Computed values

Task: estimate the HSE06 ΔSCF on r²SCAN geometries result for an O atom (neighbours In at 2.06 Å (which has 5 O), In at 2.14 Å (5 O), In at 2.36 Å (6 O), In at 2.42 Å (6 O); 3.62 Å from the defect) at an O vacancy (charge +2; the missing O was bonded to 4 In; nearest metals In at 2.1 Å, In at 2.2 Å, In at 2.4 Å, In at 2.6 Å and In at 3.5 Å) in amorphous In-Ga mixed oxide with a molar In-to-Ga ratio of 3:1 (remark: not checked against measurements; a learned potential made the glass; the structure isn't a minimum in HSE06; without the cell's charged background, about 0.2 eV higher per unit of positive charge).
Answer: O 1s chemical shift in binding energy, referenced to the average of all O sites in the defect-free film 0.21 eV

Task: estimate the RPBE//rev-vdW-DF2 result for the reaction Hf(N(CH3)2)(NH3)(Cp)* → Hf(N(CH3)2)(Cp)* + NH3* on Hf/N-terminated HfN(100).
Answer: Ea from the adsorbed reactant 0.20 eV

Task: estimate the PBE0-D3(BJ)/SMD//B3LYP-D4 with no outer waters result for the aqueous conversion of [La(C3H3O4)(H2O)8]²⁺ (tricapped trigonal prismatic, singlet, ligand bound by 1 carboxyl O, protonated at carboxyl O) to [La(C3H3O4)(H2O)7]²⁺ (square antiprismatic, singlet, ligand bound by 1 carboxyl O, protonated at carboxyl O) (balanced by liquid water; ligand, in any protonation state: malonate) (remark: not checked against measurements).
Answer: Gibbs energy change under standard-state conditions at 25 °C -6.4 kJ/mol

Q: What does HISS give for interstitial oxygen close to the interface of SiO₂ with the (001) face of silicon (model 3) (6.7 Å into the Si from interface 2, bonded to 2 Si at charge 0) (remark: one site in one model; shallow levels aren't counted)?
A: The stable charge state throughout the Si band gap is 0.00 e.

Task: estimate the r²SCAN on HSE06 geometries result for the complex formed by a Hf vacancy and a Ti atom occupying a Hf lattice site in hafnium silicate [No. 141] (charge -1, spin 1/2, about C1 symmetry, nucleus: O with 1 Si at 1.69 Å and 1 Hf at 2.36 Å, with the most spin) (remark: this charge is never the stable one).
Answer: CQ(¹⁷O) -12.9 MHz and Voronoi atomic spin population ρ 0.784 electrons

Task: estimate the r²SCAN+rVV10//rev-vdW-DF2 result for the surface reaction Al(C₂H₅)F_ads → AlF_ads + C₂H₅_ads on NiAl(100), Al termination (remark: this method puts whole depositions too far uphill).
Answer: reaction energy at infinite separation of the adsorbed species -0.33 eV

Q: What does DFT-r2SCAN give for a single interstitial Cr atom in a-Si₃N₄ (lowest-energy site per supercell, averaged over supercells) (remark: not checked against measurements; a learned potential made the glass; the guest binds to a flaw of the glass in some cells)?
A: The (3+/2+) CTL above the VBM is 0.38 eV and the (2+/0) CTL above the VBM is 1.40 eV.

Task: estimate the ωB97M-V/C-PCM//B3LYP-D4 result for the In-P bond-breaking step in wet etching of InP (modeled by the In(OH)₂(H₂O)-PH₂ cluster) by liquid water (3 extra explicit H2O, pure water, hydrolysis reaction) (remark: this method missed its lab check; no saddle was found, so a constrained structure stands in for it; includes the metal's uptake of water; the metal may hold too few waters).
Answer: ΔG of TS2 vs. separated reactants (In–P cleavage, 25 °C) 25.5 kJ/mol